Calculated properties

Task: estimate the HSE06 result for near-interfacial V_O in model 2 of an amorphous SiO$_2$/InGaZnO$_4$ bilayer, both layers amorphous (a-InGaZnO$_4$ side, 6.4 Å from interface 2, local coordination 2 Ga + 1 In + 1 Zn) (remark: one site in one model; shallow levels aren't counted; includes a wider rearrangement of the stack; a lower structure may be missing).
Answer: charge state stable throughout the band gap of amorphous InGaZnO$_4$ 2 e